DFT results

* Fr$_9$SbAs$_2$ (space group Immm, no. 71): r2SCAN+SOC (remark: doubtful: it includes the strain energy of another functional's geometry) formation energy -0.36 eV/atom
* HfNbIr6 (space group Fm-3m): PBEsol formation energy -0.73 eV/atom
* ZrAg3 (space group P4/nmm): PBEsol formation energy -0.03 eV/atom
* ZnY$_2$Sb$_4$ (space group P$\bar{4}$m2, no. 115): HSE06 (remark: doubtful: it includes the strain energy of another functional's geometry) formation energy -0.80 eV/atom
* CdSn2ZnO4 (space group Imm2): r2SCAN+rVV10 formation energy -1.25 eV/atom
* copper(I) cyanide (space group P6mm, no. 183): RPA@r2SCAN formation energy 0.34 eV/atom; vs experiment: CuCN (phase not stated): formation enthalpy 96.2 kJ/mol, or 0.332 eV/atom (298 K)
* SnHgSeTe (space group Amm2, no. 38): vdW-DF3-opt2 (remark: doubtful: it includes the strain energy of another functional's geometry) formation energy -0.13 eV/atom
* AgRhF$_6$ (space group R$\bar{3}$, no. 148): WC formation energy -1.41 eV/atom
* ZnRh$_4$Zr$_2$Sc (space group R$\bar{3}$m, no. 166): PET-MAD-S 1.6 (machine-learned potential) formation energy -0.91 eV/atom
* AgRb$_5$O$_2$Se (space group P4/mmm, no. 123): r2SCAN-L formation energy -1.10 eV/atom
* Bi$_4$Pb$_4$Se$_5$Te$_5$ (space group Pm, no. 6): r2SCAN+rVV10 formation energy -0.43 eV/atom
* Ni$_9$CrSc$_2$ (space group P4/mmm, no. 123): mBEEF (remark: doubtful: it includes the strain energy of another functional's geometry) formation energy -0.23 eV/atom
* Sc3CoAl3Ge2 (space group P-62m): PET-OMat-S (machine-learned potential) formation energy -0.75 eV/atom
* CuCo$_3$Nb$_2$ (space group R$\bar{3}$m, no. 166): r2SCAN formation energy 0.06 eV/atom
* VMn2GaO6 (space group R3): r2SCAN formation energy -2.23 eV/atom
* PtRb$_2$BrCl$_2$I (space group Amm2, no. 38): PET-OMat-S (machine-learned potential) formation energy -1.34 eV/atom
* Sc4CoCu2Ga (space group R-3m): LDA (remark: doubtful: it includes the strain energy of another functional's geometry) formation energy -0.42 eV/atom
* Cu2In3Bi2 (space group C2/m): r2SCAN formation energy 0.09 eV/atom
* L12 ScGa3 (space group Pm-3m): MACE-MPA-0 (machine-learned potential) formation energy -0.51 eV/atom
* Mn6NiAs2 (space group P-62m): HSE06 (remark: doubtful) formation energy -0.25 eV/atom
* SrHfPb2O6 (space group F-43m): r2SCAN formation energy -2.28 eV/atom
* BiAuCa (space group P4/nmm, no. 129): HSE06 (remark: doubtful: it includes the strain energy of another functional's geometry) formation energy -0.65 eV/atom
* Lu$_4$SiSe$_3$ (space group I4/mmm, no. 139): PBEsol formation energy -1.51 eV/atom
* Na$_3$SeH (space group Pm$\bar{3}$m, no. 221): RPA@r2SCAN formation energy -0.90 eV/atom
* FeCu2Co2Pt4 (space group Cm): PET-OMat-S (machine-learned potential) formation energy -0.10 eV/atom
* KInI3 (space group R3): r2SCAN+D3(BJ) (remark: doubtful: it includes the strain energy of another functional's geometry) formation energy -1.23 eV/atom
* Ga7P5As2 (space group I-4m2): MACE-MPA-0+D3(BJ) (machine-learned potential) formation energy -0.38 eV/atom
* CrCaCl$_6$ (space group R$\bar{3}$, no. 148): PBEsol formation energy -1.45 eV/atom
* Pt$_2$CoW (space group P4/mmm, no. 123): LDA (remark: not the ground state; doubtful: it includes the strain energy of another functional's geometry) formation energy -0.08 eV/atom
* RuWO4 (space group Cmmm): WC (remark: doubtful: it includes the strain energy of another functional's geometry) formation energy -1.57 eV/atom
* Pd$_4$RhSc$_5$ (space group P4/mmm, no. 123): SevenNet-l3i5 (machine-learned potential) formation energy -0.94 eV/atom
* SnHgCu$_2$SeTe$_3$ (space group Ama2, no. 40): vdW-DF-cx (remark: doubtful: it includes the strain energy of another functional's geometry) formation energy -0.06 eV/atom